According to HSE06, SrPb5Te6 (space group C2/m) has a calculated energy band gap of 1.6 eV. At the HSE06 level, CaS (calcium monosulfide) (space group P63/mmc) shows a calculated energy band gap of 3.7 eV. Measurements on CaS (NaCl type, Fm-3m) find a band gap of 4.43 eV (single crystal, 2 K, indirect, X conduction band to Γ valence band). According to PBEsol, TiV2TaC4 (space group R3m) has an enthalpy of formation of -0.7 eV per atom. According to AM05, SrSbPO6 (space group P312) has an average volume per atom of 13 A^3/atom. At the LAK level, ZnHfN2 (space group I-42d) (remark: doubtful: it includes the strain energy of another functional's geometry) shows an enthalpy of formation of -1.2 eV per atom. At the WC level, GaNbO4 (space group F-43m) shows a bulk elastic modulus of 87 GPa. At the PBEsol level, Al5P2As3 (space group I-4m2) (ε_biax = +2% in the (110) plane) shows an ε(0) of 11. According to r2SCANh, LiYTe2 (space group I41/amd) has a calculated minimum vertical band gap of 1.759 eV. According to MACE-MPA-0 (machine-learned potential), CaMgAu2Ga (space group I-4m2) has a wavenumber of the lowest-lying optical phonon at the Brillouin zone centre (negative if imaginary) of 56.73 cm⁻¹. At the HSE06 level, LaPdMnGe2 (space group F222) shows a calculated energy band gap of 0.0 eV. At the PBEsol level, PbHgTeSe (space group Cm) (remark: without LO-TO splitting) shows a highest Γ-point phonon frequency of 167 cm⁻¹. At the HISS level, TiNbSi2As2 (space group P4mm) shows an average volume per atom of 15 A^3/atom.